First-principles data

| Formula | Symmetry | Theory | Result |
|---|---|---|---|
| rhombohedral Ni3O24P6Sb2V | R3 | r2SCAN+U | average volume per atom 12.7 A^3/atom |
| Zr2MnAg | P4/mmm | DFT-r2SCAN | average interband ε₂ between 800 and 2500 nm 28 |
| orthorhombic Fe14IrMn | Cmmm | DFT-r2SCAN | density of states at the Fermi energy 0.57 per eV per atom |
| hexagonal B6V2Y | P6/mmm | DFT-r2SCAN | ρλ along the worst axis 18.5 ×10⁻¹⁶ Ω m² |
| tetragonal CrFeMn2N | P4/mmm | DFT-r2SCAN | E_form -0.21 eV/atom |
| orthorhombic K2NaO5Pu | Immm | r2SCAN+U | largest local spin moment inside an integration sphere 1.13 μB |
| orthorhombic Br5La4Ni | Immm | DFT-HSE06 | size of the largest magnetic moment inside any lanthanum atomic sphere 0.25 μB; size of the largest magnetic moment inside any nickel atomic sphere 0.15 μB |
| rhombohedral F6FrPa | R-3 | r2SCAN shifted to the HSE06 gap with spin–orbit coupling | energy at which direct absorption first reaches 1 per micrometre 6.97 eV; theoretical energy difference ΔE (absorption onset minus band gap) 0.72 eV; energy at which direct absorption first reaches 10 per micrometre 7.74 eV; coefficient of direct absorption for 589 nm light 0.00 per μm; theoretical maximum power conversion efficiency of a 0.5 μm thick solar cell from direct absorption 0.0 % |